Calculated properties

According to DFT-r2SCAN, TaPtGa [F-43m] has a vibrational contribution to the free energy at 50 K of 29 meV/atom, a vibrational contribution to the free energy at 100 K of 26 meV/atom, a vibrational contribution to the free energy at 200 K of 7 meV/atom, a vibrational contribution to the free energy at 298 K of -23 meV/atom, a vibrational contribution to the free energy at 600 K of -158 meV/atom and a vibrational contribution to the free energy at 1000 K of -396 meV/atom. According to DFT-r2SCAN, Nb2O2F3 [C2/c, #15] has a vibrational contribution to the free energy at 50 K of 60 meV/atom, a vibrational contribution to the free energy at 100 K of 59 meV/atom, a vibrational contribution to the free energy at 200 K of 50 meV/atom, a vibrational contribution to the free energy at 298 K of 33 meV/atom, a vibrational contribution to the free energy at 600 K of -57 meV/atom and a vibrational contribution to the free energy at 1000 K of -231 meV/atom. At the r2SCAN+U level, SrMoF5 [C2/c, #15] shows a vibrational contribution to the free energy at 50 K of 45 meV/atom, a vibrational contribution to the free energy at 100 K of 41 meV/atom, a vibrational contribution to the free energy at 200 K of 26 meV/atom, a vibrational contribution to the free energy at 298 K of 1 meV/atom, a vibrational contribution to the free energy at 600 K of -116 meV/atom and a vibrational contribution to the free energy at 1000 K of -330 meV/atom. At the r2SCAN+U level, Sr2FeAl3O8 [P2_1, #4] shows a vibrational contribution to the free energy at 50 K of 74 meV/atom, a vibrational contribution to the free energy at 100 K of 73 meV/atom, a vibrational contribution to the free energy at 200 K of 63 meV/atom, a vibrational contribution to the free energy at 298 K of 47 meV/atom, a vibrational contribution to the free energy at 600 K of -37 meV/atom and a vibrational contribution to the free energy at 1000 K of -202 meV/atom. According to DFT-r2SCAN, AgBS2 [I-42d, #122] has a vibrational contribution to the free energy at 50 K of 56 meV/atom, a vibrational contribution to the free energy at 100 K of 52 meV/atom, a vibrational contribution to the free energy at 200 K of 38 meV/atom, a vibrational contribution to the free energy at 298 K of 15 meV/atom, a vibrational contribution to the free energy at 600 K of -92 meV/atom and a vibrational contribution to the free energy at 1000 K of -291 meV/atom. According to DFT-r2SCAN, KAgF4 [I4/mcm, #140] has a vibrational contribution to the free energy at 50 K of 44 meV/atom, a vibrational contribution to the free energy at 100 K of 39 meV/atom, a vibrational contribution to the free energy at 200 K of 21 meV/atom, a vibrational contribution to the free energy at 298 K of -6 meV/atom, a vibrational contribution to the free energy at 600 K of -131 meV/atom and a vibrational contribution to the free energy at 1000 K of -354 meV/atom. According to DFT-r2SCAN, K2TiF6 [P-3m1, #164] has a vibrational contribution to the free energy at 50 K of 46 meV/atom, a vibrational contribution to the free energy at 100 K of 43 meV/atom, a vibrational contribution to the free energy at 200 K of 27 meV/atom, a vibrational contribution to the free energy at 298 K of 2 meV/atom, a vibrational contribution to the free energy at 600 K of -115 meV/atom and a vibrational contribution to the free energy at 1000 K of -327 meV/atom. According to DFT-r2SCAN, Bi12SiO20 [I23, #197] has a vibrational contribution to the free energy at 50 K of 52 meV/atom, a vibrational contribution to the free energy at 100 K of 48 meV/atom, a vibrational contribution to the free energy at 200 K of 32 meV/atom, a vibrational contribution to the free energy at 298 K of 7 meV/atom, a vibrational contribution to the free energy at 600 K of -108 meV/atom and a vibrational contribution to the free energy at 1000 K of -316 meV/atom.